{"formula": "tetragonal intermetallic CoCu₈", "sg": "I4/mmm, #139", "xc": "DFT-PBEsol", "calculated band gap [eV]": 0.00}
{"formula": "rhombohedral cesium potassium hafnium telluride (Cs₃KHf₄Te₈)", "sg": "R3m, #160", "xc": "HISS", "calculated band gap [eV]": 0.00}
{"formula": "intermetallic MnPt₂Ni₉", "case": "slab cut parallel to the (0001) plane, about 12 Å thick ({111} on the underlying cubic axes), with Co for the outermost Ni", "xc": "DFT-HSE06", "calculated band gap [eV]": 0.00}
{"formula": "monoclinic yttrium palladium silicide (Y₂Pd₂Si)", "sg": "C2/m, #12", "xc": "PBEsol+DMFT", "calculated band gap [eV]": 0.00}
{"formula": "triclinic Ag₂B₂SSe₃", "sg": "P1, #1", "xc": "TASK", "calculated band gap [eV]": 2.63}
{"formula": "Cu3SbTe4", "sg": "Fmm2", "xc": "DFT-HSE06", "calculated band gap [eV]": 0.00}
{"formula": "monoclinic strontium technetium oxide (SrTcO₃)", "sg": "C2/m, #12", "case": "(001) surface, 12.3 Å film", "xc": "HISS", "calculated band gap [eV]": 0.00}
{"formula": "monoclinic zinc bismuth oxide (ZnBi₂O₄)", "sg": "C2/m, #12", "case": "(010) surface, 5.1 Å film", "xc": "DFT-HSE06", "calculated band gap [eV]": 2.95}
{"formula": "intermetallic MgInSnBi", "case": "slab cut parallel to the (110) plane, about 7 Å thick (on the ordered crystal's own axes), with Pb for the outermost In", "xc": "vdW-DF3-opt1", "calculated band gap [eV]": 0.00}
{"formula": "tetragonal K₂UO₄ (potassium uranate)", "sg": "I4/mmm, #139", "xc": "DFT-HSE06", "calculated band gap [eV]": 3.98}
{"formula": "monoclinic indium gallium phosphide (In₅GaP₆)", "sg": "C2, #5", "case": "(100) surface, 18.5 Å film", "xc": "DFT-r2SCAN", "calculated band gap [eV]": 1.39}
{"formula": "hexagonal intermetallic UPtSn", "sg": "P6̄2m, #189", "case": "(101̄0) surface, 12.6 Å film", "xc": "DFT-PBEsol", "calculated band gap [eV]": 0.00}